Calculated properties

* Ru2Mo3N5 [P-6m2]: PET-MAD-S 1.6 (machine-learned potential) min. optical phonon freq. at Γ (imag. as negative) -146.8 cm^-1
* Sc3GaO [P63/mmc]: MACE-MPA-0 (machine-learned potential) K0 91 GPa